Computed values

DFT-PBEsol predicts that CsKAuBi [Ama2] has a me* of 0.21 mₑ.
PET-MAD-S 1.6 (machine-learned potential) gives CaInAlTe4 [P4/nbm] a formation energy per atom of -0.90 eV atom⁻¹.
r²SCAN+D3(BJ)-ATM gives BiSbNb2O8 [P-1] a me* of 1.73 mₑ.
SevenNet-0+D3(BJ) (machine-learned potential) gives AuCdI3 [C2/m] (remark: doubtful: it relaxed to a cell whose proportions differ from the given one's by over 8%; without LO-TO splitting) a highest optical phonon frequency at Γ of 140 cm⁻¹.
DFT-PBEsol gives La3TlC [Pm-3m] a cell volume per atom of 27.5 A^3/atom.
MACE-MPA-0 (machine-learned potential) gives Ti3Fe3Ir3InGa2 [Imm2] a bulk modulus B0 of 176 GPa.
LAK predicts that HfV2AlIn3 [Fmm2] (remark: doubtful: it includes the strain energy of another functional's geometry) has a formation energy per atom of 0.04 eV atom⁻¹.
DFT (LDA) predicts that GaAl2As3 [C222] (on the lattice of GaAl2P3) has a calculated lowest direct bandgap of 1.178 eV.